At the PBEsol level, γ-TiAl [P4/mmm] shows a volume of 15.8 A^3/atom.